DFT results

Pt2B in I4/mcm, on the lattice of Co2B | r²SCAN | calculated band gap 0.00 eV
CuHf2As3 in P-4m2 | r²SCAN | volume 18.0 Å³/atom
BeCd2ZnTe4 in R3m, (0001)-plane biaxial strain: +3% | PBE0+SOC | volume 31.6 Å³/atom
Sc3HfAl2C2 in P3m1 | PBEsol (remark: doubtful) | resistivity from phonons at 300 K (in the basal plane) 79.42 μΩ cm | resistivity from phonons at 300 K (along c) 2718 μΩ cm | electron-phonon coupling constant λ 1.265 | electrons' mean free path at 300 K 1.551 nm